First-principles data

Within transition-state theory on HSE06-D3(BJ)//r2SCAN+rVV10, the reaction O-[C3H9Si]* + MoO2Cl2 → O-MoOCl2(O[C3H9Si])* at a full inhibitor layer of (dimethylamino)trimethylsilane (bound by SiMe3(NMe2) + H* → SiC3H9* + C2H7N; 0.7 per nm²) on methylated amorphous SiO2 (a model of SiOCH), with 2.8 Si-CH3 and 1.4 OH per nm² (1.45 nm² cell, gas at 10 Pa) (remark: not checked against measurements; one patch of a glass that a learned potential made; the slab may have a lower form; with estimated vibrations) is found to have a log10 of the forward rate constant from the adsorbed state (s⁻¹) at 400 °C of -1.5.
Within transition-state theory on rev-vdW-DF2//r2SCAN+rVV10, the reaction Ru(EtCp)2 → Ru(EtCp)* + EtCp* (Ru(EtCp)2 = bis(ethylcyclopentadienyl)ruthenium) at a full inhibitor layer of acetic acid (bound by AcOH → C2H3O2* + ½ H2; 7.4 per nm²) on W(110) (clean surface) (in-plane cell area 1.48 nm², pressure of the gas 10 Pa) (remark: not checked against measurements; a surface atom is drawn up, over an unknown barrier; from a constrained structure, not a true saddle; its electronic state is in doubt; the inhibitors move aside, over an unknown barrier; with estimated vibrations) is found to have a log10 of the forward rate constant from the adsorbed state (s⁻¹) at 250 °C of -84.6.
Within transition-state theory on HSE06-D3(BJ)//r2SCAN+rVV10, the reaction [C4H9S]* + Hf(MeCp)2Me(OMe) → Me* + [C4H9S]Hf(MeCp)2(OMe) (Hf(MeCp)2Me(OMe) = methoxo(methyl)bis(methylcyclopentadienyl)hafnium) at a full inhibitor layer of butanethiol (bound by BuSH + OH* → C4H9S* + H2O; 3.3 per nm²), less one molecule per cell, on amorphous HfO2 with 6.7 OH per nm² (1.19 nm² cell, gas at 10 Pa) (remark: not checked against measurements; one patch of a glass that a learned potential made; with estimated vibrations) is found to have a log10 of the forward rate constant from the adsorbed state (s⁻¹) at 250 °C of -3.3.
The reaction O-[C4H12NSi]* + HfCl4 → O-HfCl3* + [C4H12NSi]Cl at a full inhibitor layer of bis(dimethylamino)dimethylsilane (bound by SiMe2(NMe2)2 + H* → SiC4H12N* + C2H7N; 2.0 per nm²), less one molecule per cell, on β-Si3N4(0001) slab carrying 6.0 OH and 6.0 NH surface groups per nm² (in-plane cell area 1.50 nm², pressure of the gas 10 Pa) was studied in transition-state theory on HSE06-D3(BJ)//r2SCAN+rVV10 (remark: not checked against measurements; the slab has a lower form; with estimated vibrations), where its log10 of the forward rate constant from the adsorbed state (s⁻¹) at 250 °C equals -23.5.
Within transition-state theory on optB88-vdW//r2SCAN+rVV10, the reaction [C6H5N]H* + Hf(NMe2)4 → [C6H5N]Hf(NMe2)3* + HNMe2 (Hf(NMe2)4 = tetrakis(dimethylamido)hafnium) at a full inhibitor layer of aniline (bound by aniline → C6H6N* + ½ H2; 1.9 per nm²) on bare Ru(0001) (1.57 nm² cell, gas at 10 Pa) (remark: not checked against measurements; with estimated vibrations) is found to have a log10 of the forward rate constant from the adsorbed state (s⁻¹) at 250 °C of 6.8.
Within transition-state theory on optB88-vdW//r2SCAN+rVV10, the reaction [C4H9S]* + CoCp2 → C5H5* + [C4H9S]Co(C5H5) (CoCp2 = bis(cyclopentadienyl)cobalt) at a full inhibitor layer of butanethiol (bound by BuSH → C4H9S* + ½ H2; 6.1 per nm²) on Cu(111) (clean surface) (in-plane cell area 1.48 nm², pressure of the gas 10 Pa) (remark: not checked against measurements; an inhibitor lifts off the surface, over an unknown barrier; from a constrained structure, not a true saddle; with estimated vibrations) is found to have a log10 of the forward rate constant from the adsorbed state (s⁻¹) at 250 °C of -25.2.
The reaction O-H* + MoCp2H2 → O-MoH2(C5H5)* + CpH (MoCp2H2 = bis(cyclopentadienyl)dihydridomolybdenum) at a full inhibitor layer of acetic acid (bound by AcOH + OH* → C2H3O2* + H2O; 5.4 per nm²) on OH-terminated amorphous Al2O3 (7.2 OH nm⁻²) (in-plane cell area 1.11 nm², pressure of the gas 10 Pa) was studied in transition-state theory on HSE06-D3(BJ)//r2SCAN+rVV10 (remark: not checked against measurements; one patch of a glass that a learned potential made; the reference layer relaxed to a lower form; the slab has a lower form; with estimated vibrations), where its log10 of the forward rate constant from the adsorbed state (s⁻¹) at 250 °C equals -29.8.